Computed values

AlGaSSe₂ monolayer of the α-In₂Se₃ structure type, stacked Se-Al-S-Ga-Se upward from the bottom, polar form with its fourfold metal at the bottom, uniform polarization reversal at fixed lattice
functional: LDA
remark: not checked against measurements
switching barrier, polar → reversed form: 19.21 meV per 5-atom cell
reversed-to-polar switching barrier: 405.73 meV per 5-atom cell

monolayer Ga₂S₂Se in the α-In₂Se₃ structure with atomic sequence S–Ga–S–Ga–Se from bottom to top, polar form with its fourfold metal at the bottom, uniform polarization reversal at fixed lattice
functional: LDA
remark: not checked against measurements
switching barrier, polar → reversed form: 133.11 meV per 5-atom cell
reversed-to-polar switching barrier: 101.92 meV per 5-atom cell

AlInSe₂Te monolayer of the α-In₂Se₃ structure type, stacked Se-Al-Te-In-Se upward from the bottom, polar form with its fourfold metal at the bottom, uniform polarization reversal at fixed lattice
functional: r2SCAN
remark: not checked against measurements
switching barrier, polar → reversed form: 64.10 meV per 5-atom cell
reversed-to-polar switching barrier: 80.56 meV per 5-atom cell